Simulation summary

Ag$_2$CdSiTeSe$_3$ (space group Cm), H interstitial, in the growth that favours it most by r2SCAN+rVV10 with HSE06 band edges -> formation energy with Fermi level in mid gap 1.56 eV
BeGeN$_2$ (space group Pna2$_1$), O substitutional on N, site 4a at 0.07 0.12 0.37 by r2SCAN with HSE06 band edges -> emission width at 300 K (hole capture at charge -1) 0.72 eV
Ag3Co(CN)6 (space group P-31m), (10-10) surface, ending in half a plane of Ag over 2 N by r2SCAN -> outer atoms move out from slab middle (Ag) -0.50 Å
MgZn$_7$O$_8$ (space group P3m1), Zn self-interstitial by r2SCAN with HSE06 band edges (remark: further charges may be stable) -> transition level above valence band (+2/+1) 2.64 eV, transition level below conduction band (+2/+1) 0.18 eV, transition level above valence band (+1/0) 2.77 eV, transition level below conduction band (+1/0) 0.04 eV
(001) HfS$_3$ surface (space group P2$_1$/m), terminated by 2 S over Hf, from the bulk band edges by HSE06 -> electron affinity 4.59 eV
Rb5GeP3 (space group Pnma), (101) surface, ending in RbP over 2 Rb, from the bulk band edges by HSE06 -> electron affinity 1.43 eV
Sb$_4$Se$_3$S$_3$ (space group P2$_1$/m) by r2SCAN+rVV10 -> formation energy -0.30 eV/atom
zircon-type YAsO$_4$, O self-interstitial by r2SCAN with HSE06 band edges -> transition level above valence band (+2/+1) 0.29 eV, transition level below conduction band (+2/+1) 5.82 eV, transition level above valence band (+1/0) 1.34 eV, transition level below conduction band (+1/0) 4.77 eV, transition level above valence band (0/-1) 3.14 eV, transition level below conduction band (0/-1) 2.97 eV
Tb$_3$CuSiSe$_7$ (space group P6$_3$), Cu-on-Tb antisite, in the growth that favours it most by r2SCAN with HSE06 band edges (remark: further charges may be stable) -> formation energy with Fermi level in mid gap 0.81 eV
(110) AgAlSeS surface (space group Cc), terminated by Ag over Se, from the bulk band edges by HSE06 -> electron affinity 3.67 eV
BiRhS (space group P213), self-trapped electron by r2SCAN (remark: no self-trapped carrier was found) -> trapping energy 0.00 eV
(10$\bar{1}$1) Cr$_2$Te$_3$ surface (space group P$\bar{3}$1c), terminated by half a plane of Cr over Te by r2SCAN -> tensile surface stress averaged over directions 0.1 N/m
Si2ON2 (space group Cmc21), Sc on Si's site by HSE06 (remark: further charges may be stable) -> emission width at 300 K (electron capture at charge 0) 0.78 eV
BaSn(PO$_4$)$_2$ (space group C2/m) by r2SCAN -> energy above hull 0.0 meV/atom, cohesive energy 5.49 eV/atom, density 4.34 g/cm³, formation energy with spin-orbit coupling -2.591 eV/atom; vs measured: density 4.369 g/cm³ (single crystal, 298 K, X-ray density, single-crystal X-ray diffraction)
(110) PdCrTeO$_6$ surface (space group P4$_2$nm), terminated by 2 O over O by r2SCAN -> tensile surface stress averaged over directions 2.1 N/m
double perovskite Sr$_2$YSbO$_6$, O vacancy, site 4e at 0.19 0.02 0.27 by r2SCAN with HSE06 band edges (remark: further charges may be stable) -> transition level above valence band (+2/+1) 2.73 eV, transition level below conduction band (+2/+1) 3.04 eV, transition level above valence band (+1/0) 2.84 eV, transition level below conduction band (+1/0) 2.94 eV
4H-SiC (space group P63mc), N on C's site next to S on C's site by r2SCAN -> transition level above valence band (+3/+2) 1.51 eV, transition level above valence band (+2/+1) 1.69 eV, transition level above valence band (+1/0) 2.56 eV
wurtzite CdTe, Li substitutional on Cd, in the growth that favours it most by r2SCAN+rVV10 with HSE06 band edges -> formation energy with Fermi level in mid gap 0.16 eV
ZnS, diffusion of interstitial Sn, zinc-blende, +2 charge state by HSE06 (remark: In r2SCAN a form with the displaced host atom further from the guest, or the host further rearranged, lies up to 0.2 eV below the lowest compact form; this method missed its lab check) -> migration barrier (in all three dimensions) 0.38 eV
ScRh$_3$Si$_7$ (space group R$\bar{3}$c), Ga as a dilute alloying solute by r2SCAN (remark: it replaces Si) -> heat of solution at saturation -0.23 eV, change of volume 2.1 Å³ per solute atom
TiCuSn (space group P63mc) by r2SCAN -> sizes of spin moments (with spin-orbit coupling, Ti) 0.43 μB
Hf$_2$TeS$_6$ (space group C2/m), Nb substitutional on Hf by r2SCAN+rVV10 with HSE06 band edges (remark: further charges may be stable) -> unpaired electrons (charge +1) 0.00, unpaired electrons (charge 0) 1, unpaired electrons (charge -1) 2
(001) Ba$_2$Cu$_2$ThS$_5$ surface (space group C2/m), terminated by half a plane of S over BaS, from the bulk band edges by r2SCAN -> electron affinity 4.64 eV
HfZrO4 (space group Pc), W on Hf's site next to a vacancy of Hf, an ordered alloy by HSE06 (remark: W_Hf–v_Hf(-5) may not be converged; W_Hf–v_Hf can rearrange into a lower defect; a level of W_Hf–v_Hf may be missing) -> net spin moment (charge -5) 3 μB